Relaxed structures from a DFT study of these cases:
- Pd in place of one Ru atom in the top plane of the Ru(10-11) surface
- Pd in place of one Ru atom 0.3 Å below the Ru(10-11) surface
- Pd in place of one Ru atom 2.3 Å below the Ru(10-11) surface
- Pd in place of one Ru atom 4.4 Å below the Ru(10-11) surface

They can include metastable forms, forms that only their symmetry keeps from distorting, and reference structures, such as a clean host or a free molecule. Many lattices were held, and may come from another functional. Learned potentials proposed many of the starting structures, and made any amorphous part.

A slab (1 Pd and 59 Ru atoms), relaxed in rev-vdW-DF2 with the first 20 atoms held:
60
Lattice="8.3445 0 0 -2.6488 7.9129 0 0 0 24.1" pbc="T T F"
Ru 7.756 1.501 5.5
Ru 5.557 3.083 5.5
Ru 3.358 4.666 5.5
Ru 1.16 6.248 5.5
Ru -1.039 7.831 5.5
Ru 4.023 0.952 5.843
Ru 1.825 2.535 5.843
Ru -0.374 4.117 5.843
Ru 5.772 5.7 5.843
Ru 3.573 7.283 5.843
Ru 5.997 1.376 7.556
Ru 3.798 2.958 7.556
Ru 1.6 4.541 7.556
Ru -0.599 6.123 7.556
Ru 5.547 7.706 7.556
Ru 2.264 0.827 7.899
Ru 0.066 2.41 7.899
Ru 6.212 3.992 7.899
Ru 4.013 5.575 7.899
Ru 1.814 7.158 7.899
Ru 4.239 1.251 9.62
Ru 2.039 2.832 9.615
Ru -0.16 4.417 9.62
Ru 5.986 5.997 9.619
Ru 3.787 7.58 9.619
Ru 0.509 0.707 9.962
Ru 6.652 2.285 9.96
Ru 4.451 3.866 9.958
Ru 2.253 5.448 9.958
Ru 0.056 7.034 9.96
Ru 2.475 1.118 11.664
Ru 0.275 2.702 11.664
Ru 6.425 4.293 11.664
Ru 4.227 5.872 11.663
Ru 2.031 7.456 11.664
Ru 7.099 0.581 12.016
Ru 4.882 2.16 12.021
Ru 2.692 3.741 12.016
Ru 0.499 5.315 12.021
Ru -1.703 6.916 12.016
Ru 0.708 0.983 13.757
Ru 6.866 2.571 13.758
Ru 4.665 4.16 13.755
Ru 2.463 5.744 13.755
Ru 0.258 7.327 13.758
Ru 5.321 0.436 14.08
Ru 3.134 2.025 14.058
Ru 0.925 3.615 14.058
Ru -1.276 5.185 14.08
Ru 4.872 6.768 14.077
Ru 7.311 0.882 15.741
Ru 5.09 2.461 15.734
Ru 2.952 4.102 15.747
Ru 0.718 5.609 15.734
Ru -1.485 7.213 15.742
Ru 3.589 0.289 16.036
Ru -0.866 3.495 16.036
Ru 5.336 5.058 16.024
Ru 3.103 6.666 16.024
Pd 1.403 1.95 16.189

A slab (1 Pd and 59 Ru atoms), relaxed in rev-vdW-DF2 with the first 20 atoms held:
60
Lattice="8.3445 0 0 -2.6488 7.9129 0 0 0 24.1" pbc="T T F"
Ru 7.756 1.501 5.5
Ru 5.557 3.083 5.5
Ru 3.358 4.666 5.5
Ru 1.16 6.248 5.5
Ru -1.039 7.831 5.5
Ru 4.023 0.952 5.843
Ru 1.825 2.535 5.843
Ru -0.374 4.117 5.843
Ru 5.772 5.7 5.843
Ru 3.573 7.283 5.843
Ru 5.997 1.376 7.556
Ru 3.798 2.958 7.556
Ru 1.6 4.541 7.556
Ru -0.599 6.123 7.556
Ru 5.547 7.706 7.556
Ru 2.264 0.827 7.899
Ru 0.066 2.41 7.899
Ru 6.212 3.992 7.899
Ru 4.013 5.575 7.899
Ru 1.814 7.158 7.899
Ru 4.238 1.25 9.618
Ru 2.04 2.834 9.625
Ru -0.159 4.415 9.618
Ru 5.987 5.996 9.614
Ru 3.785 7.58 9.614
Ru 0.507 0.704 9.96
Ru 6.65 2.287 9.961
Ru 4.451 3.866 9.959
Ru 2.253 5.448 9.959
Ru 0.059 7.032 9.961
Ru 2.48 1.126 11.661
Ru 0.282 2.709 11.661
Ru 6.414 4.285 11.678
Ru 4.229 5.874 11.662
Ru 2.028 7.442 11.678
Ru 7.093 0.578 12.008
Ru 4.892 2.155 12.015
Ru 2.7 3.75 12.023
Ru 0.492 5.323 12.015
Ru -1.702 6.909 12.008
Ru 0.714 0.991 13.748
Ru 4.668 4.163 13.747
Ru 2.467 5.747 13.746
Ru 6.868 2.577 13.757
Ru 0.265 7.33 13.757
Ru 5.325 0.443 14.081
Ru 3.109 2.008 14.074
Ru 0.917 3.585 14.074
Ru -1.269 5.19 14.081
Ru 4.871 6.765 14.065
Ru 7.307 0.894 15.736
Ru 5.15 2.476 15.739
Ru 0.714 5.669 15.739
Ru -1.471 7.212 15.736
Pd 2.902 4.03 15.885
Ru 3.569 0.332 16.033
Ru 1.338 1.858 16.024
Ru -0.817 3.489 16.033
Ru 5.333 5.096 16.038
Ru 3.14 6.673 16.037

A slab (1 Pd and 59 Ru atoms), relaxed in rev-vdW-DF2 with the first 20 atoms held:
60
Lattice="8.3445 0 0 -2.6488 7.9129 0 0 0 24.1" pbc="T T F"
Ru 7.756 1.501 5.5
Ru 5.557 3.083 5.5
Ru 3.358 4.666 5.5
Ru 1.16 6.248 5.5
Ru -1.039 7.831 5.5
Ru 4.023 0.952 5.843
Ru 1.825 2.535 5.843
Ru -0.374 4.117 5.843
Ru 5.772 5.7 5.843
Ru 3.573 7.283 5.843
Ru 5.997 1.376 7.556
Ru 3.798 2.958 7.556
Ru 1.6 4.541 7.556
Ru -0.599 6.123 7.556
Ru 5.547 7.706 7.556
Ru 2.264 0.827 7.899
Ru 0.066 2.41 7.899
Ru 6.212 3.992 7.899
Ru 4.013 5.575 7.899
Ru 1.814 7.158 7.899
Ru 4.231 1.249 9.625
Ru 2.041 2.836 9.619
Ru -0.158 4.409 9.625
Ru 5.987 5.998 9.615
Ru 3.787 7.581 9.615
Ru 0.507 0.704 9.963
Ru 6.647 2.286 9.959
Ru 4.453 3.868 9.962
Ru 2.255 5.451 9.962
Ru 0.058 7.029 9.959
Ru 2.494 1.119 11.657
Ru 0.27 2.72 11.657
Ru 6.429 4.287 11.666
Ru 4.224 5.868 11.672
Ru 2.025 7.457 11.667
Ru 7.075 0.565 11.994
Ru 4.895 2.163 12.014
Ru 2.692 3.74 12.025
Ru 0.498 5.328 12.014
Ru -1.71 6.888 11.994
Pd 0.714 0.991 13.724
Ru 6.842 2.587 13.755
Ru 4.676 4.154 13.765
Ru 2.456 5.753 13.765
Ru 0.282 7.308 13.755
Ru 5.335 0.442 14.085
Ru 3.147 2.038 14.107
Ru 0.935 3.631 14.107
Ru -1.274 5.198 14.085
Ru 4.855 6.744 14.081
Ru 7.319 0.895 15.766
Ru 5.115 2.468 15.758
Ru 2.921 4.058 15.764
Ru 0.717 5.633 15.758
Ru -1.474 7.224 15.766
Ru 3.568 0.308 16.034
Ru -0.839 3.48 16.034
Ru 5.327 5.071 16.049
Ru 3.119 6.66 16.049
Ru 1.384 1.921 16.061

A slab (1 Pd and 59 Ru atoms), relaxed in rev-vdW-DF2 with the first 20 atoms held:
60
Lattice="8.3445 0 0 -2.6488 7.9129 0 0 0 24.1" pbc="T T F"
Ru 7.756 1.501 5.5
Ru 5.557 3.083 5.5
Ru 3.358 4.666 5.5
Ru 1.16 6.248 5.5
Ru -1.039 7.831 5.5
Ru 4.023 0.952 5.843
Ru 1.825 2.535 5.843
Ru -0.374 4.117 5.843
Ru 5.772 5.7 5.843
Ru 3.573 7.283 5.843
Ru 5.997 1.376 7.556
Ru 3.798 2.958 7.556
Ru 1.6 4.541 7.556
Ru -0.599 6.123 7.556
Ru 5.547 7.706 7.556
Ru 2.264 0.827 7.899
Ru 0.066 2.41 7.899
Ru 6.212 3.992 7.899
Ru 4.013 5.575 7.899
Ru 1.814 7.158 7.899
Ru 4.236 1.252 9.616
Ru 2.051 2.832 9.605
Ru -0.164 4.427 9.604
Ru 5.989 5.996 9.616
Ru 3.787 7.579 9.619
Ru 0.499 0.68 9.947
Ru 6.632 2.271 9.947
Ru 4.455 3.872 9.96
Ru 2.253 5.448 9.969
Ru 0.059 7.036 9.961
Ru 2.498 1.116 11.667
Pd 0.281 2.708 11.678
Ru 6.413 4.306 11.667
Ru 4.241 5.863 11.67
Ru 2.016 7.465 11.67
Ru 7.072 0.551 12.01
Ru 4.901 2.165 12.016
Ru 2.719 3.76 12.027
Ru 0.505 5.354 12.027
Ru -1.7 6.916 12.016
Ru 0.719 0.985 13.781
Ru 6.854 2.576 13.782
Ru 4.673 4.159 13.767
Ru 2.469 5.747 13.761
Ru 0.264 7.332 13.767
Ru 5.323 0.439 14.085
Ru 3.121 2.025 14.084
Ru 0.949 3.635 14.126
Ru -1.267 5.184 14.085
Ru 4.874 6.768 14.084
Ru 7.321 0.895 15.745
Ru 5.131 2.479 15.743
Ru -1.475 7.233 15.742
Ru 2.927 4.064 15.761
Ru 0.728 5.646 15.761
Ru 3.57 0.327 16.039
Ru 1.374 1.906 16.047
Ru -0.825 3.489 16.048
Ru 5.325 5.07 16.039
Ru 3.119 6.652 16.042
